Calculated properties

Task: estimate the PBEsol ΔSCF on r2SCAN+rVV10 geometries result for an N atom (in C2H6N; bonded to 2 C, and to Si of the surface) of reacted Hf(NMe2)4 (split into C6H17HfN3 (on N and Si), H (on N) and C2H6N (on Si)) on bare β-Si3N4(10-10) (coverage 0.76 per nm²) (remark: not checked against measurements; other products may be lower).
Answer: N 1s binding energy shift relative to N bonded to 2 C and one Hf in gas-phase TDMAH 1.65 eV

Q: What does PBEsol on HSE06 geometries give for Al_Si-Al_Si in HfSiO4 (I4_1/amd) (charge -1, spin 1/2, about Cs symmetry, nucleus: Al with 4 O at 1.70 to 1.81 Å, part of the defect, 1.81 Å from the atom with the most spin) (remark: this charge is never the stable one; the sign means little, as η is near 1)?
A: The aluminum-27 nuclear quadrupole coupling eQV_zz/h is 10.9 MHz.

Task: estimate the RPBE//r2SCAN+rVV10 result for the etch step F(g) → F (on the site's own Ge), with none of the surface's bonds parted (the first reaction of F• near the Ge-Ge back bond of (*Ge)2GeF2; once the site has reacted with 1 F2) on Ge(111) covered by 1 ML F (one per top Ge atom) (surface unit cell of 1.25 nm²) (remark: not checked against measurements; an adsorbed atom starts beneath the surface; its electronic state is in doubt).
Answer: ΔE from the separated reactants to the product -2.82 eV

Q: What does ωB97X-D3(BJ) give for gaseous PdMe2(PMe3)⁻ (doublet, anion of: dimethyl(trimethylphosphine)palladium)?
A: The highest Hirshfeld-integrated spin density on a single methyl ligand is 0.22 and the Hirshfeld spin on the P(CH3)3 fragment is 0.16.

Q: What does r2SCAN+rVV10 give for a free-standing (101) film of 6 cation layers cut from rutile (P42/mnm) GeO2 (2×1 cell, with 6 H2O taken up on each face per 46 Å² cell) (remark: not checked against measurements)?
A: The average bond length d_avg in cation layer 1 from the surface (mean of both sides of the slab) is 1.885 Å, the average bond length d_avg in cation layer 2 from the surface (mean of both sides of the slab) is 1.888 Å and the average bond length d_avg in cation layer 3 from the surface (mean of both sides of the slab) is 1.887 Å.

Q: What does HSE06 on r2SCAN geometries give for V on Al's site at the threading mixed (a+c) dislocation in AlN (P6_3mc) (1/3⟨11-23⟩(1-100) slip system, dislocation line along [0001], lowest-energy core configuration found, 1 defect per 10.0 Å of dislocation length) (remark: the same calculation in r2SCAN missed its lab check in Si; may not be converged with the cell's size)?
A: The segregation energy to the dislocation for charge state 0, sign chosen so that positive means attraction is 1.02 eV, the segregation energy to the dislocation for charge state +2, sign chosen so that positive means attraction is 1.97 eV, the segregation energy to the dislocation for charge state +1, sign chosen so that positive means attraction is 1.23 eV and the segregation energy to the dislocation for charge state -1, sign chosen so that positive means attraction is 2.19 eV.

Q: What does ωB97X-D3(BJ) give for the transition state of the gas-phase abstraction Sb(N(CH3)2)3 + NH2 → Sb(CH3NCH2)(N(CH3)2)2 + NH3 (doublet reaction channel)?
A: The d(C–H) of the breaking bond is 1.21 Å, the C-H Mayer bond order (breaking bond) is 0.70, the bond-forming N···H distance is 1.48 Å and the Mayer bond order of the developing nitrogen–hydrogen bond is 0.33.

Q: What does a mean-field microkinetic model on RPBE//rev-vdW-DF2 (worse than guessing on published processes) give for thermal ALD of CuAl2 on Al-terminated θ-CuAl2(001) from Cu(dmap)2, then Al(CH3)3, then H2 (doses: 10 Pa for 2 s then 100 Pa for 10 s then 100 Pa for 10 s, with 5 s purges, dmap: 1-dimethylamino-2-propoxide) (remark: this model missed its lab check; the precursor already loosens a ligand as it lands; the model has no sink for the precursor's carbon, so any that stays limits growth; saturation is unsure, as dense layers rebuild the surface; growth, off the film's composition, with solid Al2O3 favoured; the co-reactant alone keeps depositing its own metal; not yet steady)?
A: The net Al GPC at 400 °C is 0.089 atoms/nm² and the net Cu GPC at 400 °C is 0.17 atoms/nm².

Task: estimate the DFT (r2SCAN) result for an O vacancy with added 2 F near the interface of HfO2/SiO2 on Si(001) (model 2) (interface 1 (SiO2 on the upper Si(001) face), 0.0 Å into the Si) (remark: one site in one model; a metastable level in HSE06; the same calculation in HSE06 missed its lab check).
Answer: E(+2/+1) − E_V, with E_V of Si 0.11 eV

Q: What does r2SCAN+rVV10 give for erbium- and tantalum-doped TiO2 anatase (1 Er and 1 Ta in place of titanium in 16 formula units) (lowest-energy configuration found, zero stress, space group P1) (remark: not checked against measurements)?
A: The maximum oxygen offset with respect to its site in the ideal structure is 0.23 Å.

Task: estimate the DFT (r2SCAN) result for an O atom (bonded to 4 In; to 3 In without the defect; 2.45 Å from the defect) at an O vacancy holding one H (charge -1; as H on metal; the missing O was bonded to 3 In; nearest metals In at 1.7 Å, In at 1.9 Å, In at 2.2 Å, In at 3.3 Å and In at 3.7 Å) in amorphous In2O3 (remark: such values missed their lab check; a learned potential made the glass; the structure isn't a minimum in HSE06; it may ionize in a larger cell; metals trap two of the electrons, and in HSE06 such forms are almost never as stable as charge +1).
Answer: oxygen-17 quadrupolar coupling C_Q 2.87 MHz and quadrupolar asymmetry parameter η_Q 0.51

Q: What does r2SCAN+rVV10 give for Sn(NMe2)4 adsorbed on bare Cu2O(111) (non-dissociative adsorption, θ = 0.81 nm⁻²)?
A: The shortest adsorbate–surface Sn–O distance is 2.16 Å, the shortest adsorbate–surface N–Cu distance is 1.91 Å, the largest Sn-N bond length change upon adsorption is 0.285 Å and the largest C-N bond length change upon adsorption is 0.031 Å.

Task: estimate the DD-PBE0 on HSE06 geometries result for Ga on Si's site next to interstitial Cr in diamond cubic Si (Fd-3m) (charge +1, spin 2, about Cs symmetry, nucleus: Si with 4 Si at 2.33 to 2.36 Å, 4.88 Å from the atom with the most spin) (remark: the isotropic part lacks core polarization).
Answer: Fermi-contact hyperfine coupling a for silicon-29 -7.00 MHz and anisotropic HF interaction constant b for ²⁹Si (defined by A∥ = a + 2b) -0.83 MHz

Q: What does a mean-field microkinetic model on r2SCAN+rVV10//rev-vdW-DF2 (worse than guessing on published processes) give for Rh growth on Rh(100) by thermal ALD with the Rh(C2H4)2(acac)–O3–H2 pulsing sequence (doses: 10 Pa for 2 s then 100 Pa for 10 s then 100 Pa for 10 s, with 5 s purges, acac: acetylacetonate) (remark: this model missed its lab check; the model has no sink for the precursor's carbon, so any that stays limits growth; saturation is unsure, as dense layers rebuild the surface; self-limited growth)?
A: The net Rh GPC at 100 °C is 1.5 atoms/nm², the net Rh GPC at 200 °C is 1.7 atoms/nm², the net Rh GPC at 300 °C is 1.5 atoms/nm² and the net Rh GPC at 400 °C is 1.4 atoms/nm².

Q: What does DFT (r2SCAN) give for an O atom (bonded to 1 In and 3 Zn; 3.36 Å from the defect) at interstitial H (charge +1; as a hydroxyl; nearest metals Zn at 2.3 Å, Zn at 2.5 Å, Zn at 2.5 Å, Zn at 2.5 Å and In at 2.6 Å) in a-InZnO (In:Zn = 1:3) (remark: such values missed their lab check; a learned potential made the glass)?
A: The oxygen-17 quadrupolar coupling C_Q is 3.56 MHz and the quadrupolar asymmetry parameter η_Q is 0.64.

Q: What does DLPNO-CCSD(T)/CBS//B3LYP-D4 plus ωB97M-V/SMD solvation give for the aqueous reaction NH2OH + GeH(GeH3)3 → Ge(GeH3)3(ONH2) + H2 (undissociated molecules at 1 mol/L in pure water, no explicit solvent) (remark: checked against only a few measurements)?
A: The G(products) − G(reactants) at 25 °C is 15.3 kJ/mol.